Calculated properties

oxygen vacancy (V_O) in the vicinity of the SiO₂/Si(001) interface, 0.3 Å from interface 1 on the Si side | TASK (remark: one site in one model; shallow levels aren't counted) | charge state of lowest formation energy over the whole Si band gap: 0.00 e